DFT results

| Compound | Case | Method | Remark | Result |
|---|---|---|---|---|
| amorphous SiO2 with 4.1 OH/nm² | reaction O-H* + Hf(MeCp)2Me(OMe) → O-Hf(MeCp)2(OMe)* + CH4 (Hf(MeCp)2Me(OMe) = methoxo(methyl)bis(methylcyclopentadienyl)hafnium) at a full inhibitor layer of acetic acid (bound by AcOH + OH* → C2H3O2* + H2O; 3.4 per nm²), less one molecule per cell,, cell footprint 1.45 nm² | HSE06-D3(BJ)//r²SCAN+rVV10 | not checked against measurements; one patch of a glass that a learned potential made; the slab has a lower form | transition-state energy (relative to the separated reactants) 0.02 eV; activation barrier (from the adsorbed state) 1.14 eV; shift of the transition-state energy by the inhibitor (inhibited less uninhibited surface, each at its best site) 0.82 eV; reaction energy (from the separated reactants to the adsorbed products) -2.35 eV; reaction energy (from the separated reactants to the separated products) -2.20 eV |
| amorphous Al2O3 with 7.2 OH/nm² | reaction O-H* + MoCl5 → O-MoCl4* + HCl at a full inhibitor layer of benzotriazole (bound by benzotriazole + OH* → C6H4N3* + H2O; 3.6 per nm²), cell footprint 1.11 nm² | HSE06-D3(BJ)//r²SCAN+rVV10 | not checked against measurements; a structure isn't fully relaxed; from a constrained structure, not a true saddle; one patch of a glass that a learned potential made; the slab has a lower form | transition-state energy (relative to the separated reactants) 3.33 eV; activation barrier (from the adsorbed state) 4.04 eV; shift of the transition-state energy by the inhibitor (inhibited less uninhibited surface, each at its best site) 4.78 eV |